DFT results

Crystal  Space group  Case  Method  Remark  Result
GdAuSn  No. 186  (10$\bar{1}$0) surface plane, 4.0 Å thick  HSE06  doubtful: it includes the strain energy of another functional's geometry  surface energy 1.22 J/m2
BaMg$_2$AuAg  No. 107  -  PET-OMAD-S (machine-learned potential)  without LO-TO splitting  top optical phonon 238 cm-1